Computed values

PBE+D3(BJ) gives a neutral Se-on-W antisite in MoWSe4 (space group P-3m1) (36-atom cell) an average outward displacement of the defect's nearest neighbors of 0.123 Å and a displacement d$_{max}$ of the most displaced host atom of 0.176 Å. PBEsol gives the neutral point defect Be$_\text{Ni}$ in BeFeNiSi (space group F$\bar{4}$3m, No. 216) (32-atom cell) an average outward displacement of the defect's nearest neighbors of -0.029 Å and a displacement d$_{max}$ of the most displaced host atom of 0.037 Å. r²SCAN predicts that the neutral point defect Ir$_\text{Nb}$ in Nb$_{3}$Ir (space group Pm$\bar{3}$n, No. 223) (32-atom cell) has an average outward displacement of the defect's nearest neighbors of -0.012 Å and a displacement d$_{max}$ of the most displaced host atom of 0.049 Å. PBE predicts that the neutral point defect Ti$_\text{Ta}$ (site 1 of 2) in Ti$_{2}$NbTa$_{2}$C$_{5}$ (space group Cm, No. 8) (30-atom cell) has an average outward displacement of the defect's nearest neighbors of -0.014 Å and a displacement d$_{max}$ of the most displaced host atom of 0.019 Å. LDA gives the neutral point defect V$_\text{Pb}$ in PbTiO$_{3}$ (space group P4mm, No. 99) (30-atom cell) an average outward displacement of the defect's nearest neighbors of 0.191 Å and a displacement d$_{max}$ of the most displaced host atom of 0.544 Å. PBE gives the neutral point defect V$_\text{Pb}$ in PbGe$_{3}$ (space group P$\bar{4}$m2, No. 115) (32-atom cell) an average outward displacement of the defect's nearest neighbors of -0.522 Å and a displacement d$_{max}$ of the most displaced host atom of 0.668 Å. PBE predicts that a neutral Ni vacancy in PdNiGe (space group P4/nmm) (24-atom cell) has an average outward displacement of the defect's nearest neighbors of -0.047 Å and a displacement d$_{max}$ of the most displaced host atom of 0.073 Å. PBE predicts that the neutral point defect Ga$_\text{P}$ (next to 1 Al and 3 Ga) in Al$_{2}$GaP$_{3}$ (space group P3m1, No. 156) (24-atom cell) has an average outward displacement of the defect's nearest neighbors of 0.101 Å and a displacement d$_{max}$ of the most displaced host atom of 0.191 Å.